Calculated properties

At the r2SCAN level, YScPd4Ga2 (P-6m2, No. 187) shows a d_NN(Pd–Ga) of 2.59 Å, a d_NN(Sc–Pd) of 2.85 Å and a d_NN(Y–Pd) of 2.94 Å.

According to r2SCAN shifted to the HSE06 gap, CuCm4O7 (C2/m, No. 12) has a static refractive index n(0) of 2.25, an ε_inf of 5.07, a refractive index at 589 nm of 2.36, a long-wavelength Δn of 0.319, a birefringence (λ = 589 nm) of 0.474 and an Abbe number V_d of 12.